When KSrNpBr6 [P-31c] is calculated with r2SCAN+rVV10, the cell volume per atom is 38 Å³ per atom.